Calculated properties

Sn on In's site in InAl3As4 (P-43m) (an ordered alloy) was studied in hybrid DFT (HSE06), where its shortest Sn–As bond length, q = 0 equals 2.66 Å, its Δr(Sn) from the lattice site, q = 0 equals 0.01 Å, its shortest Sn–As bond length, q = -1 equals 2.62 Å and its Δr(Sn) from the lattice site, q = -1 equals 1.26 Å.